First-principles data

1. TaNbIr₂ in #123, (001) biaxial strain, ε = +0.8%: MACE-MPA-0 (machine-learned potential) (remark: without LO-TO splitting) highest-frequency Γ mode without LO–TO splitting 193 cm^-1
2. LuGaAl₂O₆ in #146: GGA-PBE (remark: without LO-TO splitting) highest-frequency Γ mode without LO–TO splitting 671 cm^-1
3. α-Sr₃P₂O₈ in #166, (0001) biaxial strain, ε = +0.8%: GGA-PBE electron effective mass 0.43 m_e
4. TiSiC2 in P63mc, on the lattice of HfSiC2: HSEsol calculated smallest direct gap 1.753 eV